Within r²SCAN, Ti2Cr (space group #63) (+2.4% uniaxial strain along [010], other dimensions held) (remark: without LO-TO splitting) is found to have a highest-frequency Γ mode without LO–TO splitting of 273 cm-1.

B20 ruthenium monosilicide (+3% uniaxial strain along [001], other dimensions held) was studied in HSE06 (remark: without LO-TO splitting), where its highest-frequency Γ mode without LO–TO splitting equals 445 cm-1.

W2C3 (space group #194) was studied in rVV10 (remark: without LO-TO splitting), where its highest-frequency Γ mode without LO–TO splitting equals 699 cm-1.

Within PBEsol, Sr2Au3Ge (space group R-3m) (-0.75% biaxial strain in the (0001) plane) (remark: without LO-TO splitting) is found to have a highest-frequency Γ mode without LO–TO splitting of 163 cm-1.

Within HSE06, Y3CoAl3Si2 (space group P-62m) (remark: without LO-TO splitting) is found to have a highest-frequency Γ mode without LO–TO splitting of 337 cm-1.

Au3Ag2In (space group #187) was studied in PET-OMAD-S (machine-learned potential) (remark: without LO-TO splitting), where its highest-frequency Γ mode without LO–TO splitting equals 158 cm-1.

Within PBEsol, Sc2PN (space group #123) (at 3 GPa) (remark: without LO-TO splitting) is found to have a highest-frequency Γ mode without LO–TO splitting of 474 cm-1.

VAg2 (space group #191) was studied in SevenNet-0 (machine-learned potential) (remark: not the ground state; without LO-TO splitting), where its highest-frequency Γ mode without LO–TO splitting equals 209 cm-1.

Within r²SCAN, Rb4SSe (space group #123) (+0.5% biaxial strain in the (001) plane) (remark: without LO-TO splitting) is found to have a highest-frequency Γ mode without LO–TO splitting of 157 cm-1.

Within PBEsol, NaTlS2 (space group #160) (remark: without LO-TO splitting) is found to have a highest-frequency Γ mode without LO–TO splitting of 257 cm-1.

Pt3Cd (space group #221) was studied in HISS+SOC (remark: without LO-TO splitting), where its highest-frequency Γ mode without LO–TO splitting equals 195 cm-1.

Within PBEsol, CaY2SnO6 (space group #146) (remark: without LO-TO splitting) is found to have a highest-frequency Γ mode without LO–TO splitting of 584 cm-1.

KGaSe2 (space group #140) was studied in HSE06 (remark: without LO-TO splitting), where its highest-frequency Γ mode without LO–TO splitting equals 278 cm-1.

MgHg3S2Te2 (space group Pm) (-0.8% biaxial strain in the (001) plane) was studied in r²SCAN (remark: without LO-TO splitting), where its highest-frequency Γ mode without LO–TO splitting equals 344 cm-1.

Within HSE06, LaAuO2 (space group #166) (+1% biaxial strain in the (0001) plane) (remark: without LO-TO splitting) is found to have a highest-frequency Γ mode without LO–TO splitting of 639 cm-1.

CsPtH2 (space group #63) (on the lattice of FrPtH2) was studied in HSEsol (remark: without LO-TO splitting), where its highest-frequency Γ mode without LO–TO splitting equals 1624 cm-1.